Calculated properties

[DFT (r2SCAN)] HfGeTi₂O₈ [Pmm2]: formation energy = -2.9 eV/atom